[PBEsol] Cs₂S₃ in Cmc2₁, #36: min. optical phonon freq. at Γ (imag. as negative) = 30.16 1/cm
[MACE-MPA-0 (machine-learned potential)] Ru₂PtIrSi₄ in Pm, #6: min. optical phonon freq. at Γ (imag. as negative) = 80.10 1/cm
[PBE] CoAuSn₈ in C222, #21: min. optical phonon freq. at Γ (imag. as negative) = 42.00 1/cm
[LDA] trigonal Te, +1.5% biaxial strain in the (11-20) plane, other dimensions held: min. optical phonon freq. at Γ (imag. as negative) = 77.44 1/cm
[PBE] Bi2Te3, sheet, -1% biaxial strain in its plane: min. optical phonon freq. at Γ (imag. as negative) = 32.88 1/cm
[PBE] ScGaO₃ in R32, #155: min. optical phonon freq. at Γ (imag. as negative) = 158.6 1/cm, ε_∞ (isotropic average) = 4.662, isotropically averaged refractive index n(λ → ∞) = 2.159, birefringence (n_e − n_o) = -0.074
[SevenNet-l3i5 (machine-learned potential)] Hf₂VTiO₈ in Pmm2, #25: min. optical phonon freq. at Γ (imag. as negative) = -144.1 1/cm
[LDA] GeSSe in P3m1, #156: min. optical phonon freq. at Γ (imag. as negative) = 139.5 1/cm
[PBE] CdZn3S4 in P3m1, +0.8% uniaxial strain along [0001]: min. optical phonon freq. at Γ (imag. as negative) = 43.22 1/cm, ε_∞ (isotropic average) = 5.989
[PBEsol] rocksalt LaP, +1.5% biaxial strain in the (001) plane: min. optical phonon freq. at Γ (imag. as negative) = 143.7 1/cm
[MACE-MPA-0 (machine-learned potential)] InGaAlP3 in Cm: min. optical phonon freq. at Γ (imag. as negative) = 64.99 1/cm
[PET-OMat-S (machine-learned potential)] Cd₃Cu₃S₅Se in Cm, #8: min. optical phonon freq. at Γ (imag. as negative) = 36.70 1/cm
[LDA] BiSbSe2Te in R3m: min. optical phonon freq. at Γ (imag. as negative) = 52.35 1/cm
[LDA] In₂Ga₃As₅ in I4̄m2, #119, +2.25% uniaxial strain along [110]: min. optical phonon freq. at Γ (imag. as negative) = 43.64 1/cm
[SevenNet-0 (machine-learned potential)] RbTiOSe in Pmm2 (remark: doubtful: it relaxed to a cell whose proportions differ from the given one's by over 8%): min. optical phonon freq. at Γ (imag. as negative) = 68.61 1/cm
[PBE] Cs₂GeCl₆ in Fm3̄m, #225, -2.25% biaxial strain in the (001) plane, other dimensions held: min. optical phonon freq. at Γ (imag. as negative) = 51.54 1/cm
[SCAN] CdI₂, freestanding sheet (remark: doubtful: the result may have an error that comes from the set-up or the analysis): min. optical phonon freq. at Γ (imag. as negative) = -35.50 1/cm
[SevenNet-l3i5 (machine-learned potential)] MoSi2-type Hf₂Cu in I4/mmm, #139, -0.8% biaxial strain in the (001) plane: min. optical phonon freq. at Γ (imag. as negative) = 97.23 1/cm
[PET-OMat-S (machine-learned potential)] Heusler TaRu₂Al in Fm3̄m, #225, at 5 GPa: min. optical phonon freq. at Γ (imag. as negative) = 176.8 1/cm
[r2SCAN] FeTe, freestanding sheet (remark: doubtful): min. optical phonon freq. at Γ (imag. as negative) = 83.80 1/cm
[MACE-MPA-0+D3(BJ) (machine-learned potential)] GeHfO₄ in Cmmm, #65: min. optical phonon freq. at Γ (imag. as negative) = 121.2 1/cm
[LDA] GeAs2STe3 in R3m: min. optical phonon freq. at Γ (imag. as negative) = 34.86 1/cm
[PET-OMat-S (machine-learned potential)] NaLiSb2Se4 in Cm: min. optical phonon freq. at Γ (imag. as negative) = -44.34 1/cm
[LDA] TiCo₂Al in P4/mmm, #123: min. optical phonon freq. at Γ (imag. as negative) = 199.2 1/cm